Zr₃Ag₂In₄ (C2/m) | r²SCAN | number of 4d electrons per zirconium atom in filled states: 3.1 | centre of gravity of the occupied Zr 4d states with respect to the Fermi energy: -1.67 eV | number of 4d electrons per silver atom in filled states: 9.7 | centre of gravity of the occupied Ag 4d states with respect to the Fermi energy: -5.34 eV | number of 5s electrons per indium atom in filled states: 1.1 | centre of gravity of the occupied In 5s states with respect to the Fermi energy: -6.30 eV
Ba₂AgOsO₆ (I4/m) | r²SCAN | number of 2p electrons per oxygen atom in filled states: 5.0 | oxygen 2p band centre (filled states only, valence band top at zero): -3.58 eV
Tl2TeI8 (C2/m) | r2SCAN+rVV10 | number of 5p electrons per iodine atom in filled states: 5.1 | iodine 5p band centre (filled states only, valence band top at zero): -1.64 eV
NaCrHfS₄ (P2/m) | r²SCAN | number of 3d electrons per chromium atom in filled states: 4.7 | chromium 3d band centre (filled states only, valence band top at zero): -2.01 eV | number of 5d electrons per hafnium atom in filled states: 2.6 | number of 3p electrons per sulfur atom in filled states: 4.7 | sulfur 3p band centre (filled states only, valence band top at zero): -2.55 eV